Computed values

r²SCAN run on MgZrZn6 in Amm2 finished: states at the Fermi level = 0.32 per eV per atom
r²SCAN run on yttrium scandium indium oxide YSc₂InO in P4/mmm finished: field gradient Vzz (Y) = -2.00 ×10²¹ V/m², field gradient's asymmetry (Y) = 0.00, field gradient Vzz (Sc) = -2.47 ×10²¹ V/m², field gradient's asymmetry (Sc) = 0.12, quadrupole coupling size (Sc) = 13.1 MHz, highest NQR line (Sc) = 2.81 MHz
r²SCAN+rVV10 run on barium palladium bromide BaPdBr₅ in C2/c finished: states at the Fermi level = 0.053 per eV per atom
r²SCAN+rVV10 run on SrGdCuTe₂Se in Cmcm finished: mean spins with what they induce (Gd) = 7 μB
r²SCAN run on intermetallic Ti₈SnBi₂ in C2/m finished: magnetic moment = 0.00 μB/atom
r²SCAN run on intermetallic Ag₃Ga₄ in C2/m finished: mean Bader basin volume (Ag) = 18.9 Å³, mean Bader basin volume (Ga) = 17.2 Å³
r²SCAN+U+rVV10 run on Cu(NH3)2CO3 in P21/c finished: energy above hull = 38 meV/atom, density = 2.49 g/cm³
r²SCAN run on magnesium rhodium silicide Mg₅Rh₆Si in Cmmm finished: interband ε2 (3 eV) = 9.8, interband ε2 (5 eV) = 6.5
r²SCAN run on intermetallic La₃Rh₄Ga₄ in I4̄3m finished: plasma frequency = 3.12 eV, rms Fermi velocity = 3.44 ×10⁵ m/s, resistivity times mean free path = 18.8 ×10⁻¹⁶ Ω m²
r²SCAN shifted to the HSE06 gap run on Y₃PS₆ in Cmc2₁ finished: calculated onset above band gap = 0.21 eV, onset of direct absorption at 10 per μm = 3.11 eV, direct absorption at 589 nm = 0.00 per μm, efficiency of an ideal solar cell 0.5 μm thick by direct absorption = 8.9 %
r²SCAN+U+rVV10 run on cesium thallium vanadium chloride CsTl₂VCl₆ in R3̄ finished: calculated band gap = 1.45 eV
r²SCAN run on YZr2Nb in P4/mmm finished: field gradient Vzz (Y) = -6.77 ×10²¹ V/m², field gradient's asymmetry (Y) = 0.00, field gradient Vzz (Zr) = 6.29 ×10²¹ V/m², field gradient's asymmetry (Zr) = 0.00, quadrupole coupling size (Zr) = 26.8 MHz, highest NQR line (Zr) = 8.03 MHz